Formula & System & Theory & Remark & Result \\
\hline
reaction CH* → C* + H* on Al-terminated D023-ZrAl3(110) & - & harmonic transition-state theory on rev-vdW-DF2 & this method missed its lab check on barriers; the surface itself rearranges & log10(k_f/s⁻¹) at 200 °C -3.1; log10(k_f/s⁻¹) at 300 °C -0.3; log10(k_f/s⁻¹) at 400 °C 1.7; base-10 logarithm of the per-site reverse rate constant in s⁻¹ at 300 °C and unit coverages 4.9 \\
splitting of surface-bound SiN(CH₃)₂ into surface-bound N(CH₃)₂ and one silicon adatom on the cobalt/silicon-terminated (110) face of CoSi₂ & - & harmonic transition-state theory on optB88-vdW//rev-vdW-DF2 & the same calculation in rev-vdW-DF2 missed its lab check on barriers & log10(k_f/s⁻¹) at 200 °C 1.5; log10(k_f/s⁻¹) at 300 °C 3.3; log10(k_f/s⁻¹) at 400 °C 4.5; base-10 logarithm of the per-site reverse rate constant in s⁻¹ at 300 °C and unit coverages 4.7 \\
reaction Rh(MeCp)(chd)* → Rh(cyclo[CH2CHCHCHCHCH])(MeCp)* + H* on Rh(111) precovered with 1.3 (MeCp) per nm² & 1.57 nm² cell, chd: 1,3-cyclohexadiene & harmonic transition-state theory on r²SCAN+rVV10//rev-vdW-DF2 & the same calculation in rev-vdW-DF2 missed its lab check on clean surfaces' barriers; the slab's lower magnetic state isn't used; may be too fast, as any rise to the separated fragments isn't counted & log10(k_f/s⁻¹) at 200 °C 6.9; log10(k_f/s⁻¹) at 300 °C 7.9; log10(k_f/s⁻¹) at 400 °C 8.6 \\
surface step Nb(CH₃)* → Nb* + CH₃* on the Si-terminated (101̄2) facet of NbSi₂ at 9.8 Si/nm² precoverage & A = 1.53 nm² & harmonic transition-state theory on rev-vdW-DF2 & this method missed its lab check on clean surfaces' barriers; the surface itself rearranges & log10(k_f/s⁻¹) at 200 °C 5.6; log10(k_f/s⁻¹) at 300 °C 6.6; log10(k_f/s⁻¹) at 400 °C 7.3; base-10 logarithm of the per-site reverse rate constant in s⁻¹ at 300 °C and unit coverages 0.7 \\
reaction Ru(cymene)(chd)* → Ru(cyclo[CH2CHCHCHCHCH])(cymene)* + H* on Ru(0001) precovered with 7.5 O per nm² & 1.59 nm² cell, chd: 1,3-cyclohexadiene, cymene: p-cymene & harmonic transition-state theory on r²SCAN+rVV10//rev-vdW-DF2 & the same calculation in rev-vdW-DF2 missed its lab check on clean surfaces' barriers; includes a transfer of charge that depends on the cell, and is probably overstated; may be too fast, as any rise to the separated fragments isn't counted & log10(k_f/s⁻¹) at 200 °C 9.3; log10(k_f/s⁻¹) at 300 °C 9.9; log10(k_f/s⁻¹) at 400 °C 10.3 \\
reaction Al(Me-amd)I* → Al(Me-amd)* + I* on Al-terminated NiAl(100) & Me-amd: N,N'-dimethylacetamidinate & harmonic transition-state theory on RPBE//rev-vdW-DF2 & - & log10(k_f/s⁻¹) at 200 °C 5.2; log10(k_f/s⁻¹) at 300 °C 6.5; log10(k_f/s⁻¹) at 400 °C 7.4; base-10 logarithm of the per-site reverse rate constant in s⁻¹ at 300 °C and unit coverages 6.3 \\
the reaction NiCp(NO)* → Ni(cyclo[CCHCHCHCH])(NO)* + H* on Ni-terminated δ-Ni2Si(100) (axes b < a < c) precovered with 15.3 Si per nm² & 1.05 nm² cell & harmonic transition-state theory on RPBE//rev-vdW-DF2 & a lower path, on which other bonds change too, may exist & log10(k_f/s⁻¹) at 200 °C -12.4; log10(k_f/s⁻¹) at 300 °C -8.0; log10(k_f/s⁻¹) at 400 °C -4.9; log10 of the reactive sticking probability at 300 °C -17.4 \\
the reaction CH3NC(CH3)O* → CH3CNCH3* + O* on Cu(111) & - & harmonic transition-state theory on r²SCAN+rVV10//rev-vdW-DF2 & the same calculation in rev-vdW-DF2 missed its lab check on barriers & log10(k_f/s⁻¹) at 200 °C -6.0; log10(k_f/s⁻¹) at 300 °C -2.7; log10(k_f/s⁻¹) at 400 °C -0.5; base-10 logarithm of the per-site reverse rate constant in s⁻¹ at 300 °C and unit coverages 6.5 \\
the reaction CH* → C* + H* on Co/Si-terminated CoSi(100) precovered with 15.4 Si per nm² & 1.17 nm² cell & harmonic transition-state theory on RPBE//rev-vdW-DF2 & - & log10(k_f/s⁻¹) at 200 °C -7.7; log10(k_f/s⁻¹) at 300 °C -4.0; log10(k_f/s⁻¹) at 400 °C -1.4 \\
surface step MoI₄* + SiH₃* → MoI₃* + SiH₃I* on the silicon-terminated (110) face of Mo₅Si₃ & - & harmonic transition-state theory on RPBE//rev-vdW-DF2 & only an estimate, as no saddle converged & log₁₀(k_1/s⁻¹), forward step, per site with θ = 1 for each adsorbed reactant, T = 200 °C -1.5; log₁₀(k_1/s⁻¹), forward step, per site with θ = 1 for each adsorbed reactant, T = 300 °C 0.9; log₁₀(k_1/s⁻¹), forward step, per site with θ = 1 for each adsorbed reactant, T = 400 °C 2.6; base-10 logarithm of the per-site reverse rate constant in s⁻¹ at 300 °C and unit coverages -8.3 \\
reaction Cu(acac)2* + H* → Cu(acac)* + Hacac* on Al/Cu-terminated θ-CuAl2(101) & Hacac: acetylacetone (enol), acac: acetylacetonate & harmonic transition-state theory on rev-vdW-DF2 & this method missed its lab check on barriers; the path may rise further; the barrier may be far too high, as the path may not begin at the reactant's lowest pose; only an estimate, as no saddle converged & log₁₀(k_1/s⁻¹), forward step, per site with θ = 1 for each adsorbed reactant, T = 200 °C -0.8; log₁₀(k_1/s⁻¹), forward step, per site with θ = 1 for each adsorbed reactant, T = 300 °C 1.6; log₁₀(k_1/s⁻¹), forward step, per site with θ = 1 for each adsorbed reactant, T = 400 °C 3.3; base-10 logarithm of the per-site reverse rate constant in s⁻¹ at 300 °C and unit coverages 8.0 \\
reaction Ti(N(CH3)2)3(Cp)* → Ti(cyclo[CCHCHCHCH])(N(CH3)2)3* + H* on Si-terminated C54-TiSi2(111) precovered with 2.8 (Cp) per nm² & A = 1.82 nm² & harmonic transition-state theory on optB88-vdW//rev-vdW-DF2 & the same calculation in rev-vdW-DF2 missed its lab check on clean surfaces' barriers; may be too fast, as any rise to the separated fragments isn't counted & log10(k_f/s⁻¹) at 200 °C -5.7; log10(k_f/s⁻¹) at 300 °C -3.0; log10(k_f/s⁻¹) at 400 °C -1.0; log10 of the probability of reaction per impinging gas molecule at 300 °C, provided the layer does not block it -13.1 \\